Within DFT (r2SCAN), tetragonal HfZr2Cu (space group #123) (remark: metallic, and in good metals electrons carry most of the heat) is found to have an electronic thermal conductivity from the Wiedemann–Franz law at 300 K of 18 W m-1 K-1, a ratio of bulk to shear moduli (K/G) of 2.19, a longitudinal acoustic velocity of 4.49 km/s, a transverse sound velocity of 2.39 km/s, a mean acoustic wave velocity of 2.67 km/s, a T_Debye of 293 K and a minimum lattice contribution to the thermal conductivity of 0.70 W m-1 K-1. hexagonal Sc3CuZn3Si2 (space group #189) was studied in DFT (r2SCAN) (remark: metallic, and in good metals electrons carry most of the heat), where its electronic thermal conductivity from the Wiedemann–Franz law at 300 K equals 29 W m-1 K-1, its ratio of bulk to shear moduli (K/G) equals 1.39, its longitudinal acoustic velocity equals 6.39 km/s, its transverse sound velocity equals 3.88 km/s, its mean acoustic wave velocity equals 4.28 km/s, its T_Debye equals 505 K and its minimum lattice contribution to the thermal conductivity equals 1.2 W m-1 K-1. Within DFT (r2SCAN), tetragonal TiPt5Ga (space group #123) (remark: metallic, and in good metals electrons carry most of the heat) is found to have an electronic thermal conductivity from the Wiedemann–Franz law at 300 K of 56 W m-1 K-1, a ratio of bulk to shear moduli (K/G) of 2.22, a longitudinal acoustic velocity of 4.58 km/s, a transverse sound velocity of 2.43 km/s, a mean acoustic wave velocity of 2.72 km/s, a T_Debye of 323 K and a minimum lattice contribution to the thermal conductivity of 0.84 W m-1 K-1. tetragonal LaRh2B2N (space group #139) was studied in DFT (r2SCAN) (remark: metallic, and in good metals electrons carry most of the heat), where its electronic thermal conductivity from the Wiedemann–Franz law at 300 K equals 69 W m-1 K-1, its ratio of bulk to shear moduli (K/G) equals 2.42, its longitudinal acoustic velocity equals 6.24 km/s, its transverse sound velocity equals 3.22 km/s, its mean acoustic wave velocity equals 3.60 km/s, its T_Debye equals 461 K and its minimum lattice contribution to the thermal conductivity equals 1.3 W m-1 K-1.